Computed values

the reaction H2O2* → 2 OH* on Mo(110) precovered with 1.1 PhMe per nm² (1.75 nm² cell) was studied in optB88-vdW//rev-vdW-DF2 (remark: the same calculation in rev-vdW-DF2 missed its lab check on clean surfaces' barriers; a lower path, on which other bonds change too, may exist; no saddle, as the path falls straight to the products; a reactant or product has no intact minimum), where its energy of the proposed path's top above the separately adsorbed products equals 5.17 eV and its energy of the proposed path's top relative to the gas-phase reactant equals -1.04 eV. Within RPBE//rev-vdW-DF2, the reaction Si3H8* → SiH3SiH2* + SiH3* on Ni/Si-terminated NiSi(111) precovered with 1.9 Me-amd per nm² (1.54 nm² cell, Me-amd: N,N'-dimethylacetamidinate) (remark: the layer rearranges into a higher form than its reference, and a lower one may exist; the search may have missed a lower arrangement of the layer; the barrier may be far too high, as the top wasn't joined to the reactant; no saddle, as the path falls straight to the products) is found to have an energy of the proposed path's top above the separately adsorbed products of 2.79 eV and an energy of the proposed path's top relative to the gas-phase reactant of 1.20 eV. Within optB88-vdW//rev-vdW-DF2, the reaction O2* → 2 O* on Ru(10-15) precovered with 2.2 tmm per nm² (1.35 nm² cell, tmm: trimethylenemethane) (remark: the same calculation in rev-vdW-DF2 missed its lab check on clean surfaces' barriers; the layer rearranges into a lower form than its reference; counts from the reactant's rearranged layer; the search may have missed a lower arrangement of the layer; no saddle was found on the path) is found to have an energy of the proposed path's top above the separately adsorbed products of 3.54 eV. Within r2SCAN+rVV10//rev-vdW-DF2, the dissociation of adsorbed CHCCHCC into adsorbed CHCC and CHC on the Al/Co-terminated CoAl(110) surface bearing 6.6 O atoms per nm² (0.91 nm² of surface per periodic cell) (remark: the same calculation in rev-vdW-DF2 missed its lab check on clean surfaces' barriers; the energy of spin polarization is rev-vdW-DF2's; the layer rearranges into a higher form than its reference, and a lower one may exist; the barrier may be far too high, as the top wasn't joined to the reactant; no saddle, as the path falls straight to the products; the slab's lower magnetic state isn't used) is found to have an energy of the proposed path's top above the separately adsorbed products of 2.03 eV. Within optB88-vdW//rev-vdW-DF2, the reaction SiI* + H* → HI* + Si* on Si-terminated NiSi2(111) precovered with 15.6 Si per nm² (1.15 nm² of surface per periodic cell) (remark: the same calculation in rev-vdW-DF2 missed its lab check on clean surfaces' barriers; an adsorbed state may be short-lived; the surface itself rearranges; no saddle, and the path may rise further) is found to have an energy of the proposed path's top above the separately adsorbed products of 0.61 eV. Within RPBE//rev-vdW-DF2, the reaction SiH3Cl* → SiH3* + Cl* on Si-terminated tetragonal WSi2(112) precovered with 18.5 W per nm² (1.24 nm² cell) (remark: an adsorbed state may be short-lived; the layer is metastable; no saddle, as the path falls straight to the products; a reactant or product has no intact minimum) is found to have an energy of the proposed path's top above the separately adsorbed products of 1.57 eV. the decomposition of SiH2Cl2* to SiHCl2* + H* over silicon-terminated TaSi2(10-12) with preadsorbed bromine (7.9 atoms/nm²) (1.53 nm² of surface per periodic cell) was studied in r2SCAN+rVV10//rev-vdW-DF2 (remark: the same calculation in rev-vdW-DF2 missed its lab check on clean surfaces' barriers; the surface itself rearranges; the layer rearranges into a higher form than its reference, and a lower one may exist; the layer has a lower arrangement that the search missed; may include a further rebuilding of the surface; the barrier may be far too high, as the top wasn't joined to the reactant; no saddle, as the path falls straight to the products), where its energy of the proposed path's top above the separately adsorbed products equals 1.16 eV. the reaction SiH3CH3* → SiH2CH3* + H* on Si-terminated Mo3Si(110) precovered with 17.7 Mo per nm² (1.35 nm² cell) was studied in rev-vdW-DF2 (remark: this method missed its lab check on clean surfaces' barriers; an adsorbed state may be short-lived; no saddle, as the path falls straight to the products; a reactant or product has no intact minimum; further bonds break past the saddle), where its energy of the proposed path's top above the separately adsorbed products equals 1.68 eV.